Calculations on a vacuum-separated ZrO2 (110) slab containing 8 cation layers and constructed from the monoclinic structure (space group P21/c) (with 1 × (O replaced by NH) on each face per 39 Å² cell) with one-shot HSE06 on r²SCAN+rVV10 orbitals and geometries (remark: not checked against measurements; sensitive to the arrangement of H; the k-mesh can miss a band edge) yield an electron affinity (from the bulk band edge, mean of both faces) of 1.24 eV.
With one-shot HSE06 on r²SCAN+rVV10 orbitals and geometries, we obtain for an unsupported 8-cation-layer (011) slab cleaved from ferroelectric o-HfO2 (Pca21) (polar axis c, with 3 H2O taken up on each face per 37 Å² cell) (remark: not checked against measurements; sensitive to the arrangement of H; the k-mesh can miss a band edge) an electron affinity (from the bulk band edge, polarization's positive face) of -0.09 eV and an electron affinity (from the bulk band edge, polarization's negative face) of 2.41 eV.
With one-shot HSE06 on r²SCAN+rVV10 orbitals and geometries, we obtain for an unsupported 8-cation-layer (011) slab cleaved from ferroelectric o-Hf0.5Zr0.5O2 (Pca21) (polar axis c, Hf and Zr in alternate planes, 1×2 cell, with 3 × (OH⁻ added on the positive face and H⁺ added on the negative face) per 75 Å² cell) (remark: not checked against measurements; it may have no barrier to the lower form; sensitive to the arrangement of H; only metastable; the k-mesh can miss a band edge) an electron affinity (from the bulk band edge, polarization's positive face) of 1.80 eV and an electron affinity (from the bulk band edge, polarization's negative face) of 1.72 eV.
With r²SCAN+rVV10, we obtain for a free-standing α-Al2O3(11-20) slab (corundum, R-3c) with 6 cation layers (indexed on a 4.8 × 4.8 × 13.0 Å cell, with 2 HF taken up on each face per 36 Å² cell) (remark: not checked against measurements; sensitive to the arrangement of H; the k-mesh can miss a band edge) an electron affinity (from the bulk band edge, mean of both faces) of 0.88 eV.